First-principles data

Compound	Symmetry	Theory	Formation energy per atom [eV per atom]
Fe8Si	I4/mmm, tetragonal	r²SCAN	-0.04
hafnium oxysulfide	P2_13, cubic	r²SCAN	-2.81
half-Heusler NbCoSb	-	r²SCAN	-0.20
CoSeO3·H2O	P21/c	r2SCAN+U+rVV10	-1.09
HfTaBeSi	P2_1/m, monoclinic	r²SCAN	-0.63
ZnMoN2	P63mc	r2SCANh	-0.42
AgTe2	C2/m, monoclinic	r2SCAN+rVV10	0.01
V2PdN	P63/mmc	r²SCAN	-0.81
Li2VF6	P4_2/mnm, tetragonal	HSE06	-3.14
ScAl2CON	R-3m	r²SCAN	-1.81
aluminum monoselenide	R3m, rhombohedral	r2SCAN+rVV10	-0.82
BaY2ZnO5	Pnma, orthorhombic	r²SCAN	-3.16